Calculated properties

tetragonal Na₂KSbS₄ [I4̄2m] by PBE+D4 (remark: doubtful: the cell and its end members may not have kept one structure) -> energy of mixing from Na3SbS4 and K3SbS4 in the I-43m structure -2.424 meV/atom
tetragonal NaK₂SbS₄ [I4̄2m] by DFT (r2SCAN) (remark: doubtful: the cell and its end members may not have kept one structure) -> energy of mixing from Na3SbS4 and K3SbS4 in the I-43m structure -9.995 meV/atom